- the reaction CoCp(CO)2* + H* → Co(CO)2* + CpH* on Co(0001): optB88-vdW//rev-vdW-DF2 (remark: the same calculation in rev-vdW-DF2 missed its lab check; only an estimate, as no saddle converged) activation energy relative to the separately adsorbed reactants 2.25 eV
- hydrogen-passivated Si0.5Ge0.5(100)-2×1 surface with a single H bonded to every dimer atom, etch step H2O2(g) → H2O (near the surface, with no covalent bond to it) + O (on the site's neighbour Si and a further Ge), with the surface's Si-Ge parted (the first reaction of H2O2 near the Si-Si back bond of (*Ge)(*GeH)(*Si)SiH), at a site with one Si that starts bonded to Si at 2.36, Si at 2.36, Si at 2.39 and Ge at 2.41 Å, 1.22 nm² cell: r2SCAN+rVV10 (remark: its k-points omit Γ, so the gap may be too wide; one random arrangement of the alloy) slab HOMO energy vs. vacuum before the reaction step -5.06 eV, lowest unoccupied level of the slab relative to the vacuum level before reaction -3.37 eV
- otherwise H-terminated Si(001)-(2×1) with rebonded SB steps, reaction SiF4(g) → SiF3* + F* (dissociative adsorption) at two neighbouring rebonded atoms at a step's foot (bare Si and bare Si), 4.73 nm² cell: RPBE//r2SCAN+rVV10 (remark: not checked against measurements) adsorption energy of the reactant before it reacts (negative values mean binding) 0.35 eV, reaction energy with the separated reactants as the zero of energy, to the product -1.77 eV
- α-cristobalite SiO2(101) with 4.9 single silanols per nm², band of the umbrella of CH3 bonded to Si (2 modes per cell) at the reacting site after the step O-H* + SiMe3Cl → O-SiMe2Cl* + CH4, 1.6 nm² cell: rev-vdW-DF2 (remark: such values missed their lab check in r2SCAN+rVV10; the product may have lower forms) harmonic freq. (intensity-weighted avg.) 1251 cm^-1